{"formula": "CoAgCsCl4", "sg": "P21/m, No. 11", "xc": "r²SCAN+U+rVV10 shifted to the HSE06 gap", "index of refraction for b-polarized light (589 nm)": 1.78, "refractive index at 22° from [001] at a wavelength of 589 nm": 1.79, "refractive index for 589 nm light polarised at an angle of 38° to the a-axis": 1.83}
{"formula": "PuPa3Cs2O12", "sg": "R-3m, No. 166", "xc": "r²SCAN shifted to the HSE06 gap", "ordinary-ray index of refraction at a wavelength of 589 nm": 2.11, "n (E ∥ c, λ = 589 nm)": 2.15}
{"formula": "GeS", "sg": "R3m, No. 160", "xc": "r²SCAN+rVV10 shifted to the HSE06 gap", "ordinary-ray index of refraction at a wavelength of 589 nm": 5.12, "n (E ∥ c, λ = 589 nm)": 4.27, "lab value": "GeS (Pnma): refractive index 3.267 (at 589 nm), refractive index 3.5 (single crystal, 298 K, zero-frequency limit, electronic part only)"}
{"formula": "C26H42Si2", "sg": "P-1, No. 2", "xc": "r²SCAN+rVV10 shifted to the HSE06 gap", "refractive index at 18° from [001] at a wavelength of 589 nm": 1.59, "refractive index for 589 nm light polarised at an angle of 30° to the a-axis": 1.59, "index of refraction at 589 nm along a principal axis tilted 50° from b": 2.76}